Computed values

We ran r²SCAN on rhombohedral ordered Zr₀.₈Ti₀.₂O₂ (R-3m, No. 166) and found that its conduction-band effective mass is 3.23 m_e.
When AgScF4 (R-3m) is calculated with r²SCAN, the conduction-band effective mass is 0.64 m_e.
We ran PBE on rhombohedral ordered MgSn₀.₅Ge₀.₅O₃ (R3, No. 146) (-1% uniaxial strain parallel to [11-20]) and found that its conduction-band effective mass is 0.31 m_e.
We ran GLLB-SC on B-Nb2O5 (C2/c) and found that its conduction-band effective mass is 1.57 m_e. In experiments on Nb2O5 (α), the electron mass is 4 m_e (oxygen-deficient, n-type, Seebeck effect).
We ran PBE+D3 on trigonal ordered GaSe₀.₂₅S₀.₇₅ (P3m1, No. 156) and found that its conduction-band effective mass is 0.18 m_e.
We ran PBEsol on monoclinic ordered In₀.₅GaAl₀.₅O₃ (Cm, No. 8) and found that its conduction-band effective mass is 0.25 m_e.
When Na3ClI2 (P-3m1) is calculated with PBE, the conduction-band effective mass is 0.33 m_e.
When orthorhombic BN (Fmm2, No. 42) (-3% uniaxial strain parallel to [010]) is calculated with rev-vdW-DF2, the conduction-band effective mass is 0.46 m_e.
When rhombohedral Hf₃Si₃N₈ (R3, No. 146) is calculated with LDA, the conduction-band effective mass is 1.02 m_e.
We ran WC on tetragonal ordered GaP₀.₅As₀.₅ (P-4m2, No. 115) (cell parameters taken from Al₂PAs) and found that its conduction-band effective mass is 0.06 m_e.
When Al2Sc2InN5 (C2/m) is calculated with LDA, the conduction-band effective mass is 0.53 m_e.
When BaPbTi2O6 (Pmm2) (+3% biaxial strain in the (100) plane, other dimensions held) is calculated with r²SCAN (remark: doubtful: it relaxed to a cell whose proportions differ from the given one's by over 8%), the conduction-band effective mass is 0.85 m_e.
We ran LDA on monoclinic scandium aluminum oxide (ScAlO₃) (Cm, No. 8) (-1.6% uniaxial strain parallel to [100]) (remark: doubtful: the differences between the cells may be largely numerical noise or rounding) and found that its conduction-band effective mass is 1.60 m_e.
We ran PBE on hexagonal ordered InGa₀.₅Al₀.₅O₃ (P-6m2, No. 187) and found that its conduction-band effective mass is 0.22 m_e.
We ran r2SCAN+D3(BJ) on tetragonal barium oxide (BaO) (P4/nmm, No. 129) and found that its conduction-band effective mass is 0.75 m_e. As measured, BaO (phase not stated) has an electron mass of 0.86 m_e (500 to 700 K, polaron, Hall mobility).
When H2S (P42nm) is calculated with LDA+SOC, the conduction-band effective mass is 0.35 m_e.